- orthorhombic Al1 Gd3 S6 [#36]: r2SCAN Curie–Weiss temperature -6.2 K
- BaCaCuSb2 [Cmc21]: r2SCAN+rVV10 spectral width of the indefinite-permittivity range 0.00 eV, average interband ε₂ between 800 and 2500 nm 9.2
- V5W2Cr [I4/mmm]: r2SCAN electric field gradient Vzz at W -4.52 ×10²¹ V/m², EFG asymmetry (W) 0.92, electric field gradient Vzz at Cr 0.45 ×10²¹ V/m², EFG asymmetry (Cr) 0.00, magnitude of CQ(Cr) 1.63 MHz, max. NQR freq. (Cr) 0.814 MHz
- tetragonal Hf1 Nb1 Pd1 Zr1 [#99]: r2SCAN magnitude of CQ(Zr) 9.76 MHz, max. NQR freq. (Zr) 2.93 MHz, electric field gradient Vzz at Nb 9.94 ×10²¹ V/m², EFG asymmetry (Nb) 0.00, magnitude of CQ(Nb) 76.9 MHz, max. NQR freq. (Nb) 12.8 MHz
- tetragonal Ir1 Pt1 Si2 Y1 [#129]: r2SCAN nearest-neighbour bond length d(Pt–Si) 2.41 angstrom, nearest-neighbour bond length d(Ir–Si) 2.42 angstrom, nearest-neighbour bond length d(Y–Pt) 3.14 angstrom
- orthorhombic Ga1 Ir1 Rh1 Y2 [#44]: r2SCAN yttrium 4d density of states at the Fermi energy per eV per yttrium atom 0.49, rhodium 4d density of states at the Fermi energy per eV per rhodium atom 0.35, iridium 5d density of states at the Fermi energy per eV per iridium atom 0.34, gallium 4s density of states at the Fermi energy per eV per gallium atom 0.045, gallium 4p density of states at the Fermi energy per eV per gallium atom 0.51
- orthorhombic Au1 Ge1 Te3 Y1 [#63]: r2SCAN+rVV10 number of electrons in occupied 4d states per Y atom 2.0, number of electrons in occupied 5d states per Au atom 9.6, barycentre of the filled part of the Au 5d band referenced to the Fermi energy -5.23 eV, number of electrons in occupied 4s states per Ge atom 1.9, barycentre of the filled part of the Ge 4s band referenced to the Fermi energy -7.76 eV, number of electrons in occupied 4p states per Ge atom 2.1
- tetragonal Pd1 Ti4 Zn1 [#123]: r2SCAN average QTAIM atomic volume of Ti 13.2 Å3, average QTAIM atomic volume of Pd 21.6 Å3, average QTAIM atomic volume of Zn 19.2 Å3